DFT results

Q: What does r2SCAN meta-GGA give for CaPd3 (P63/mmc, hexagonal)?
A: The shear modulus is 28 GPa and the Young's modulus is 77 GPa.

Task: estimate the HSE06+D3 result for ZnTe (R3m, rhombohedral).
Answer: energy above competing phases -319 meV/atom

Q: What does r2SCAN meta-GGA give for TiTa3C (Amm2)?
A: The volume is 15.7 Å³/atom.

Q: What does r²SCAN+U give for Gd2Mn2O7 (Imma, orthorhombic)?
A: The magnetic moment is 1.82 μB/atom.

Task: estimate the r²SCAN+U+rVV10 result for CoSn2O6 (P-3m1, trigonal) (remark: the magnetic order is undecided).
Answer: magnetic moment 0.11 μB/atom

Q: What does r2SCAN meta-GGA give for LuRhO3 (C2/c, monoclinic) (no spin)?
A: The density is 8.88 g/cm³ and the cohesive energy is 6.02 eV/atom.

Q: What does r²SCAN+rVV10 give for Cu2HfO3 (P21/c, monoclinic)?
A: The computed least direct gap is 1.02 eV.

Task: estimate the r2SCAN meta-GGA result for a BaMgZnP2(001) slab (Pnma, orthorhombic).
Answer: surface energy 0.67 J/m2

Task: estimate the r²SCAN+U result for MnF2 (R-3m, rhombohedral) (remark: the magnetic order is undecided).
Answer: largest atomic moment 4.26 μB, magnetisation 0.45 T and lead of parallel spins over the best other order -9 meV per magnetic atom
Experimentally, MnF2 (rutile, P42/mnm) has an ordered moment of 5 μB (for Mn).

Task: estimate the r2SCAN meta-GGA result for a SrAuAs(10-13) slab (P63/mmc, hexagonal).
Answer: surface energy 0.80 J/m2

Task: estimate the r2SCAN meta-GGA result for Pt3C (P-1, triclinic).
Answer: magnetic moment 0.12 μB/atom

Q: What does r2SCAN meta-GGA give for Li2Zn3P2H2 (P3m1, trigonal)?
A: The volume is 17.3 Å³/atom.

Task: estimate the LDA against the same mixture relaxed again result for HfMnZn2 (P63mc, hexagonal) (compare: mixture).
Answer: energy in LDA above the mixture of its competing phases 109 meV per atom

Task: estimate the r2SCAN meta-GGA result for Mo3Si4N9 (P-6m2, hexagonal).
Answer: volume 10.4 Å³/atom

Task: estimate the r2SCAN meta-GGA result for Zr6MnRu3Ga2O2 (Imm2, orthorhombic).
Answer: volume 15.6 Å³/atom

Task: estimate the r²SCANh result for KNiO2 (C2/m, monoclinic).
Answer: computed least direct gap 2.44 eV, density 3.16 g/cm³ and energy above competing phases -3 meV/atom